At the DFT-PBEsol level, LiAlF4 (space group P21/c) shows an enthalpy of formation of -3.36 eV atom⁻¹.

At the DFT (r2SCAN) level, tetragonal AcOsN₂ (space group P4/mmm, No. 123) shows a r2SCAN square-wire resistivity ρ (w = 8 nm, T = 300 K) of 12.0 μΩ·cm.

According to r2SCAN+rVV10, orthorhombic Ge₂Se₃ (space group Cmc2₁, No. 36) has a density ρ of 4.37 g/cc, a decomposition energy ΔEd (compound minus competing phases) of 156 meV atom⁻¹ and a cohesion energy of 3.37 eV atom⁻¹.

At the hybrid DFT (HSE06) level, rhombohedral AlGeSe (space group R3̄m, No. 166) shows a calculated band-gap energy of 1.38 eV.